Calculated properties

Calculations on tetragonal Ba2FInO3 (P4/nmm, tetragonal) with DFT-r2SCAN yield a frequency of the lowest Γ-point optical mode (negative values denote imaginary frequencies) of 41.68 cm^-1, a ⟨ε∞⟩ of 3.603, an isotropically averaged refractive index n(λ → ∞) of 1.898 and a Δn (ne − no) of -0.046.

With PET-OMat-S (machine-learned potential), we obtain for rhombohedral Cd2Hg2Te5Zn (R3m, rhombohedral) a frequency of the lowest Γ-point optical mode (negative values denote imaginary frequencies) of 19.46 cm^-1.

Calculations on rhombohedral C2SiTi (R3m, rhombohedral) with SevenNet-l3i5 (machine-learned potential) yield a frequency of the lowest Γ-point optical mode (negative values denote imaginary frequencies) of 65.58 cm^-1.

With DFT-r2SCAN, we obtain for rhombohedral ordered SrTe0.25Se0.75 (R-3m, rhombohedral) a frequency of the lowest Γ-point optical mode (negative values denote imaginary frequencies) of 56.81 cm^-1, a ⟨ε∞⟩ of 4.889, an isotropically averaged refractive index n(λ → ∞) of 2.211 and a Δn (ne − no) of -0.007.

With PET-OMAD-S (machine-learned potential), we obtain for tetragonal I4In2Se (I4/mmm, tetragonal) a frequency of the lowest Γ-point optical mode (negative values denote imaginary frequencies) of 29.43 cm^-1.

Calculations on V2Se3 (R-3c) with DFT-r2SCAN (remark: not the ground state; doubtful) yield a frequency of the lowest Γ-point optical mode (negative values denote imaginary frequencies) of 90.41 cm^-1.

Calculations on HfFe4Pd (F-43m) (+2.25% shear strain between [110] and [001]) with DFT-PBEsol yield a frequency of the lowest Γ-point optical mode (negative values denote imaginary frequencies) of 136.0 cm^-1.

Calculations on trigonal GeS2Se4Sn2 (P3m1, trigonal) with rVV10 yield a frequency of the lowest Γ-point optical mode (negative values denote imaginary frequencies) of 20.48 cm^-1.